Formula & Symmetry & Case & Functional & Median heat-carrier MFP [nm] & v_median of heat-carrying phonons [km/s] & Median heat-carrier lifetime [ps] \\
\hline
Mg₂ZnO₃ & No. 9 & 600 K & r2SCAN & 45 & 4.0 & 9.8 \\
Ba3Al10TiO20 & C2/m & at 600 K & r2SCAN & 24 & 3.0 & 7.4 \\